DFT results

Q: What does r²SCAN give for PtAgIO6 (P-31c, no. 163)?
A: The ΔEf is -0.38 eV/atom.

Q: What does r²SCAN give for La2Pd15Au2 (R-3m)?
A: The plasma energy ħω_p is 2.87 eV, the rms electron group velocity at EF is 2.22 ×10⁵ m/s, the ρλ is 15.9 ×10⁻¹⁶ Ω m², the lowest free-carrier plasma energy is 2.73 eV, the max. plasma freq. is 2.94 eV and the resistivity–mean free path product along the best axis is 15.5 ×10⁻¹⁶ Ω m².

Task: estimate the r²SCAN result for ordered BaMg2.5Zn2.5 (Pmmm, no. 47).
Answer: ρλ along the worst axis 21.0 ×10⁻¹⁶ Ω m²

Task: estimate the HSE result for MoNbFeO6 (P42nm, no. 102).
Answer: maximum magnitude of the atomic-sphere moment μ(Fe) 3.43 Bohr magnetons and maximum magnitude of the atomic-sphere moment μ(Mo) 0.52 Bohr magnetons

Task: estimate the r²SCAN result for RhRu4FeTi2B2 (P2/m, no. 10).
Answer: μ0M 0.021 T and spin polarization at the Fermi level 4 %
When RhRu4FeTi2B2 (P4/mbm) is measured, the saturation moment per atom is 0.06 μB.

Q: What does r²SCAN give for Pt2NiY2 (Immm, no. 71)?
A: The reflectance at 450 nm is 51 %, the reflectance at 550 nm is 55 %, the reflectance at 633 nm is 58 % and the reflectance at 650 nm is 58 %.

Q: What does r²SCAN give for GaMnMg2N4 (Pmn21, no. 31)?
A: The Curie temperature TC is 12 K, the mean-field ordering temperature is 19 K, the Weiss constant θ is 19 K, the magnon bandwidth is 13 meV, the spin wave stiffness D is 12 meV Å² and the magnetic exchange stiffness (Aex) is 0.10 pJ/m.

Q: What does HSE give for Ni2HgRb3F9 (P-3m1, no. 164)?
A: The calculated Eg is 4.52 eV.